DFT results

Within PBEsol, the band of the bend of OH bonded to Hf and Si (the lower in wavenumber of 2 such; one mode per cell) at the reacting site before the step Hf-O-H* + SiH(NMe2)3 → Hf-O-SiH(NMe2)2* + HNMe2 (earlier: HfCl4 binds at O-H and loses Cl as HCl, then H2O replaces the grafted group's Cl with OH, releasing HCl (three times)) on α-cristobalite SiO2(101) with 4.9 single silanols per nm² (1.6 nm² cell) (remark: not checked against measurements; less sure, as it couples to atoms that were held) is found to have an IIR per cell (E ⊥ surface) of 24 km/mol.